compound & symmetry & case & method & remark & result \\
\hline
CsCl-type ScCd & - & - & PBEsol & - & Drude plasma energy (mean over directions) 4.158 eV; resistivity times mean free path, ρλ (mean over directions) 11.36 10⁻¹⁶ Ω m² \\
rhombohedral aluminum gallium nitride Al4GaN5 & R3m, no. 160 & under biaxial strain of -1.6% in the (0001) plane & PET-MAD-S 1.6 (machine-learned potential) & - & volume 10.3 Å³/atom \\
GaAl3O6 & R3 & - & PBE & doubtful: it includes the strain energy of another functional's geometry & formation energy -2.65 eV/atom \\
rhombohedral calcium metastannate & R3m, no. 160 & at a pressure of 16 GPa & GW (G0W0 from PBE) & - & calculated smallest direct gap 6.075 eV \\